Within MACE-MPA-0 (machine-learned potential), a neutral Ba interstitial in Ba2ScZrO6 (Fm-3m) (30-atom cell, from the pure elements) is found to have a formation energy of 2.36 eV. Within MACE-MPA-0 (machine-learned potential), a neutral Mo antisite on the vanadium site (next to 4 Mo, 4 Pd and 6 V) in V$_3$Mo$_2$Pd (P4/mmm) (24-atom cell, chemical potentials of the pure elements) is found to have a formation energy of 0.44 eV. A neutral vacancy on the Te sublattice in Ta$_4$CuTe$_4$Se$_4$ (I$\bar{4}$m2) (26-atom cell, chemical potentials of the pure elements) was studied in GGA-PBEsol, where its formation energy equals 2.31 eV. A neutral vacancy on the Ti sublattice in TiCu$_3$S$_4$ (P$\bar{4}$3m) (32-atom cell, chemical potentials of the pure elements) was studied in GAM (remark: doubtful: it includes the strain energy of another functional's geometry), where its formation energy equals 4.69 eV. Within PET-OMat-S (machine-learned potential), a neutral Pt antisite on the Ga site (site 2 of 3) in Ca$_2$PtZn$_3$Ga$_4$ (P$\bar{4}$m2) (30-atom cell, chemical potentials of the pure elements) is found to have a formation energy of -0.85 eV. Within PET-OMat-S (machine-learned potential), a neutral vacancy on the Pt sublattice in Mg$_3$Pt$_2$Au (P4/mmm) (54-atom cell, chemical potentials of the pure elements) is found to have a formation energy of 1.83 eV. Within optB88-vdW, a neutral vacancy on the S sublattice in MgCdSTe (Pmm2) (32-atom cell, chemical potentials of the pure elements) (remark: doubtful: it includes the strain energy of another functional's geometry) is found to have a formation energy of 3.36 eV. Within r2SCAN+D3(BJ), a neutral V vacancy in VSnS3Te (P3m1) (24-atom cell, from the pure elements) (remark: doubtful: the cell, or its vacuum, may be too small for this result) is found to have a formation energy of 3.06 eV. Within LDA, a neutral vacancy on the Ir sublattice in NaIrS$_2$ (P$\bar{3}$m1) (36-atom cell, chemical potentials of the pure elements) (remark: doubtful: it includes the strain energy of another functional's geometry) is found to have a formation energy of 2.34 eV. A neutral vacancy on the Ga sublattice in FeInGaO$_4$ (Imma) (28-atom cell, chemical potentials of the pure elements) was studied in r2SCAN+rVV10, where its formation energy equals 2.94 eV. Within GGA-PBEsol, a neutral vacancy on the Sn sublattice (site 1 of 2) in Au$_4$CuInSn$_6$ (R3) (24-atom cell, chemical potentials of the pure elements) is found to have a formation energy of 0.34 eV. A neutral vacancy on the Hf sublattice (site 4 of 4) in Hf$_4$NbCN$_4$ (R3m) (30-atom cell, chemical potentials of the pure elements) was studied in r2SCAN+SOC (remark: doubtful: it includes the strain energy of another functional's geometry), where its formation energy equals 1.60 eV. Within r2SCAN+SOC, a neutral Y antisite on the Zn site in LaYRu$_2$Zn (Imm2) (30-atom cell, chemical potentials of the pure elements) (remark: doubtful: it includes the strain energy of another functional's geometry) is found to have a formation energy of 0.51 eV. A neutral P vacancy (site 4 of 4) in In6AlP7 (Cm) (28-atom cell, from the pure elements) was studied in MACE-MPA-0 (machine-learned potential), where its formation energy equals 2.42 eV. Within GGA-PBEsol, a neutral Br antisite on the P site in Zn$_2$PBr (I$\bar{4}$2d) (32-atom cell, chemical potentials of the pure elements) is found to have a formation energy of 2.37 eV. A neutral Ag self-interstitial in AgBiOSe (P4/nmm) (32-atom cell, chemical potentials of the pure elements) was studied in r²SCAN, where its formation energy equals 2.06 eV. A neutral Ge antisite on the Sn site (next to 4 Ge) in ordered Sn$_{0.25}$Si$_{0.25}$Ge$_{0.5}$ (Amm2) (32-atom cell, chemical potentials of the pure elements) was studied in LDA (remark: doubtful: it includes the strain energy of another functional's geometry), where its formation energy equals 0.14 eV. Within GGA-PBEsol, a neutral Cu antisite on the S site (5-fold site) in KThCuS$_3$ (Cmcm) (36-atom cell, chemical potentials of the pure elements) is found to have a formation energy of 4.93 eV. A neutral Nb antisite on the Ni site in Nb$_2$Ni$_3$Si (P6$_3$/mmc) (36-atom cell, chemical potentials of the pure elements) was studied in MACE-MPA-0 (machine-learned potential), where its formation energy equals 0.80 eV. Within r²SCAN, a neutral vacancy on the Ga sublattice (14-fold site) in RuRh$_2$Ga$_3$ (P4/mmm) (24-atom cell, chemical potentials of the pure elements) is found to have a formation energy of 2.71 eV. A neutral Li interstitial in SnSi7C2 (Cm) (30-atom cell, from the pure elements) was studied in HSE (remark: doubtful: it includes the strain energy of another functional's geometry), where its formation energy equals 0.42 eV. A neutral Ti antisite on the Mo site in Ti$_3$Mo$_2$Al (P4/mmm) (24-atom cell, chemical potentials of the pure elements) was studied in vdW-DF3-opt1 (remark: doubtful: it includes the strain energy of another functional's geometry), where its formation energy equals 0.19 eV. Within TM, a neutral Te self-interstitial in Sb$_6$SSe$_3$Te$_5$ (P1) (30-atom cell, chemical potentials of the pure elements) (remark: doubtful: it includes the strain energy of another functional's geometry) is found to have a formation energy of 1.15 eV. A neutral vacancy on the Hf sublattice (6-fold site) in Hf$_3$C$_2$Si (P6$_3$/mmc) (36-atom cell, chemical potentials of the pure elements) was studied in r²SCAN, where its formation energy equals 7.43 eV. Within r²SCAN, a neutral vacancy on the Y sublattice (site 2 of 2) in Y$_3$Au$_7$Ga$_4$ (P$\bar{1}$) (28-atom cell, chemical potentials of the pure elements) is found to have a formation energy of 3.47 eV. A neutral vacancy on the La sublattice (site 2 of 2) in LaGe$_3$ (R$\bar{3}$m) (supercell size: 48 atoms, chemical potential limit: Ge-rich) was studied in PET-MAD-S 1.6 (machine-learned potential), where its formation energy equals 1.30 eV. A neutral Mg-on-Ge antisite in SrMgZn2Ge2 (P-3m1) (24-atom cell, from the pure elements) was studied in r²SCAN, where its formation energy equals 1.74 eV. A neutral vacancy on the Ni sublattice (site 5 of 7) in PtNi$_{14}$Cu (Amm2) (48-atom cell, chemical potentials of the pure elements) was studied in r²SCAN, where its formation energy equals 1.68 eV. A neutral Pd antisite on the Au site in Pd$_4$Au (Immm) (supercell size: 35 atoms, chemical potential limit: Pd-rich) was studied in MS0 (remark: doubtful: it includes the strain energy of another functional's geometry), where its formation energy equals 0.14 eV. A neutral vacancy on the O sublattice in POF (P2$_1$) (36-atom cell, chemical potentials of the pure elements) was studied in LDA (remark: doubtful: it includes the strain energy of another functional's geometry), where its formation energy equals 4.11 eV. Within r2SCAN-L, a neutral Ru antisite on the Ag site in Ru$_2$CoAgAl$_4$ (R$\bar{3}$m) (32-atom cell, chemical potentials of the pure elements) (remark: doubtful: it includes the strain energy of another functional's geometry) is found to have a formation energy of -2.46 eV. A neutral Se-on-W antisite (next to 6 S) in WMoSSe3 (P-6m2) (36-atom cell, from the pure elements) was studied in HSE06+D3(BJ) (remark: doubtful: it includes the strain energy of another functional's geometry), where its formation energy equals 5.49 eV.